When the initial uptake of methoxo(methyl)bis(methylcyclopentadienyl)hafnium after the inhibitor (dimethylamino)trimethylsilane (100 Pa; a layer with a one-molecule gap in each cell wherever it stays) on pristine Cu(111) compared to a-HfO2 with a surface OH density of 6.7 per nm² (gas-phase precursor at a pressure of 10 Pa) is calculated with transition-state theory on rev-vdW-DF2//r2SCAN+rVV10 (no better than guessing on published processes) (remark: this method missed its lab check on sticking probabilities; first steps on ideal surfaces, not a film's selectivity; one patch of a glass that a learned potential made; the limits are for a further step that takes 1 s or no time; this approach missed its lab check on selectivity; uptake on Cu(111) may be too high; uptake on HfO2 is rough), the lower limit of log10 of the uptake rate on Cu(111) over that on HfO2 (150 °C) is 3.9, the lower limit of log10 of the uptake rate on Cu(111) over that on HfO2 (250 °C) is 3.4, the upper limit of log10 of the uptake rate on Cu(111) over that on HfO2 (150 °C) is 12.2 and the upper limit of log10 of the uptake rate on Cu(111) over that on HfO2 (250 °C) is 10.1.